Calculated properties

- FeNi3Si2 (P-3m1, trigonal): DFT (r2SCAN) highest magnetic moment on any atom 2.28 μB, μ_0M_s 0.00 T, abs(P(EF)) 0.0 %, energy of the lowest non-ferromagnetic order relative to the ferromagnetic state -62 meV per magnetic atom
- gamma-lithium thiophosphate: TASK calculated bandgap 3.97 eV
- K2CuFe(CN)6 (P-1, triclinic): DFT (r2SCAN) density ρ 2.35 g/cc, energy relative to the most stable decomposition products 157 meV/atom, crystal binding energy relative to isolated atoms 5.34 eV/atom
- Mn3Rh (Cmcm, orthorhombic): DFT (r2SCAN) density ρ 7.85 g/cc, energy relative to the most stable decomposition products 20 meV/atom, crystal binding energy relative to isolated atoms 4.09 eV/atom, N(EF) 0.41 per eV per atom
- Ba3PtSn (Pnma, orthorhombic): DFT (r2SCAN) mean atomic volume 42.0 Å³ per atom
- NaAuBr2 (R-3m, rhombohedral): DFT (PBE) calculated lowest direct bandgap 3.05 eV
- Sc2CrRh5B2 (P4/mbm): DFT (PBE) highest magnetic moment on any atom 2.73 μB, μ_0M_s 0.00 T, abs(P(EF)) 0.0 %, energy of the lowest non-ferromagnetic order relative to the ferromagnetic state -31 meV per magnetic atom
- Ag2GeS3 (Cmc21, orthorhombic): r2SCANh formation energy -0.33 eV/atom [experiment: formation enthalpy = -198 kJ/mol, or -0.342 eV/atom (298 K, EMF)]